Calculations on SrCoGe3 (Cmmm) with DFT (r2SCAN) yield a resistivity times mean free path along worst axis of 56.8 ×10⁻¹⁶ Ω m². Calculations on Si2Te3 (P-31m) with r²SCAN+rVV10 yield a resistivity times mean free path along worst axis of 49.9 ×10⁻¹⁶ Ω m². With DFT (r2SCAN), we obtain for Ca3Pd8In (R3m) a resistivity times mean free path along worst axis of 26.4 ×10⁻¹⁶ Ω m². With DFT (r2SCAN), we obtain for CaNi2Ge (P6_3/mmc) a resistivity times mean free path along worst axis of 34.3 ×10⁻¹⁶ Ω m². With DFT (r2SCAN), we obtain for V4Ru5Ga (P4/mmm) a resistivity times mean free path along worst axis of 48.9 ×10⁻¹⁶ Ω m² and a spin polarisation of current of 17 %. With DFT (r2SCAN), we obtain for YbPd2Ge2 (I4/mmm) a resistivity times mean free path along worst axis of 11.2 ×10⁻¹⁶ Ω m². Calculations on SrAgInSn2 (I-4m2) with DFT (r2SCAN) yield a resistivity times mean free path along worst axis of 39.2 ×10⁻¹⁶ Ω m². Calculations on SrZn11 (I41/amd) with DFT (r2SCAN) yield a resistivity times mean free path along worst axis of 27.4 ×10⁻¹⁶ Ω m². With DFT (r2SCAN), we obtain for Nd2Fe15Co2 (R-3m) a resistivity times mean free path along worst axis of 18.9 ×10⁻¹⁶ Ω m² and a spin polarisation of current of 67 %. With DFT (r2SCAN), we obtain for V2MnCoIr2Al2 (P-4m2) a resistivity times mean free path along worst axis of 19.0 ×10⁻¹⁶ Ω m² and a spin polarisation of current of 13 %. With DFT (r2SCAN), we obtain for Sr2IrIn (Amm2) a resistivity times mean free path along worst axis of 48.4 ×10⁻¹⁶ Ω m². With DFT (r2SCAN), we obtain for Zr6MoIr5 (Cmmm) a resistivity times mean free path along worst axis of 13.6 ×10⁻¹⁶ Ω m². Calculations on Ca3NiCu8 (R-3m) with DFT (r2SCAN) yield a resistivity times mean free path along worst axis of 14.8 ×10⁻¹⁶ Ω m². Calculations on VMnPd2 (P4/mmm) with DFT (r2SCAN) yield a resistivity times mean free path along worst axis of 13.4 ×10⁻¹⁶ Ω m² and a spin polarisation of current of -22 %. Calculations on TiV3Zn2C2 (P3m1) with DFT (r2SCAN) yield a resistivity times mean free path along worst axis of 27.5 ×10⁻¹⁶ Ω m². Calculations on Ca8Pt2Sn (C2/m) with DFT (r2SCAN) yield a resistivity times mean free path along worst axis of 58.4 ×10⁻¹⁶ Ω m². With DFT (r2SCAN), we obtain for In8Bi (I4/mmm) a resistivity times mean free path along worst axis of 10.8 ×10⁻¹⁶ Ω m². Calculations on NbV2Sn (P4/mmm) with DFT (r2SCAN) yield a resistivity times mean free path along worst axis of 14.9 ×10⁻¹⁶ Ω m². With DFT (r2SCAN), we obtain for Ta5Mo3 (C2/m) a resistivity times mean free path along worst axis of 12.0 ×10⁻¹⁶ Ω m². With DFT (r2SCAN), we obtain for ScZrNiSi2 (C2/m) a resistivity times mean free path along worst axis of 26.1 ×10⁻¹⁶ Ω m². Calculations on Y3Mg3Ir2Ga (P-62m) with DFT (r2SCAN) yield a resistivity times mean free path along worst axis of 33.1 ×10⁻¹⁶ Ω m². Calculations on Ti4NbSiSb2 (I4/mcm) with DFT (r2SCAN) yield a resistivity times mean free path along worst axis of 23.9 ×10⁻¹⁶ Ω m². With DFT (r2SCAN), we obtain for ordered TiNiCuIn0.5Ga0.5 (P-4m2) a resistivity times mean free path along worst axis of 20.2 ×10⁻¹⁶ Ω m². With DFT (r2SCAN), we obtain for TbMn2Si2 (I4/mmm) a resistivity times mean free path along worst axis of 34.2 ×10⁻¹⁶ Ω m².